First-principles data

| Compound | Theory | Remark | Thermodynamic energy threshold E_thr at 0 K [eV] |
|---|---|---|---|
| gas-phase dissociative electron attachment e⁻ + SiMe2Ph → SiMePh + CH3⁻ | PBE0-D3(BJ)//ωB97X-D3(BJ) | not checked against measurements | 2.87 |